DFT results

KNiAu₃C₆N₆ (P312), Ge_C, 1/12 substitution
functional: DFT (LDA)
total magnetization of the cell: 4 Bohr magnetons
highest spin magnetic moment among all atomic sites: 1.545 Bohr magnetons